1. Ba₂HfO₄ (No. 139), (001) facet, 20.4 Å film: MS2 electron affinity 0.72 eV